Computed values

L12 Pt3Ag; r²SCAN; strongest Raman line efficiency 0 ×10⁻⁹ per cm per sr; total Raman efficiency 0 ×10⁻⁹ per cm per sr
L10 FePd; r²SCAN; strongest Raman line efficiency 0 ×10⁻⁹ per cm per sr; total Raman efficiency 0 ×10⁻⁹ per cm per sr
FeAl intermetallic in P4/mmm, tetragonal; r²SCAN; strongest Raman line efficiency 0 ×10⁻⁹ per cm per sr; total Raman efficiency 0 ×10⁻⁹ per cm per sr
cubic ZrN; r²SCAN; strongest Raman line efficiency 0 ×10⁻⁹ per cm per sr; total Raman efficiency 0 ×10⁻⁹ per cm per sr
rock-salt SrTe in Fm-3m, cubic; r²SCAN+rVV10 and r²SCAN; strongest Raman line efficiency 0 ×10⁻⁹ per cm per sr; total Raman efficiency 0 ×10⁻⁹ per cm per sr; mean electronic permittivity 5.37
Ti4C3N in Pm-3m, cubic; r²SCAN; strongest Raman line efficiency 0 ×10⁻⁹ per cm per sr; total Raman efficiency 0 ×10⁻⁹ per cm per sr
B2 LaHg; r²SCAN; strongest Raman line efficiency 0 ×10⁻⁹ per cm per sr; total Raman efficiency 0 ×10⁻⁹ per cm per sr
rock-salt LaSb; r²SCAN+rVV10; strongest Raman line efficiency 0 ×10⁻⁹ per cm per sr; total Raman efficiency 0 ×10⁻⁹ per cm per sr
antiperovskite Y3SnC; r²SCAN; strongest Raman line efficiency 0 ×10⁻⁹ per cm per sr; total Raman efficiency 0 ×10⁻⁹ per cm per sr
tetragonal SrCuO2; r²SCAN; strongest Raman line efficiency 0 ×10⁻⁹ per cm per sr; total Raman efficiency 0 ×10⁻⁹ per cm per sr
ScCo in Pm-3m; r²SCAN; strongest Raman line efficiency 0 ×10⁻⁹ per cm per sr; total Raman efficiency 0 ×10⁻⁹ per cm per sr
YbGa intermetallic in Pm-3m, cubic; r²SCAN; strongest Raman line efficiency 0 ×10⁻⁹ per cm per sr; total Raman efficiency 0 ×10⁻⁹ per cm per sr